DFT results

Formula & Symmetry & System & Functional & Result \\
\hline
Ca6MgGa & C2/m & Zn substituting for Ga, 1 in 4 & GGA-PBEsol & lattice parameter a 7.575 Å; b-axis length 7.586 Å; c 10.04 Å; average distance from the dopant site to its 8 nearest neighbors 3.263 Å; relative change in mean atomic volume 0.200 % \\
α-PbO & P4/nmm & Ag substituting for Pb, 25% Ag & r²SCAN+D3(BJ) & lattice parameter a 4.069 Å; c 4.626 Å; average distance from the dopant site to its 4 nearest neighbors 2.125 Å; relative change in mean atomic volume -4.477 % \\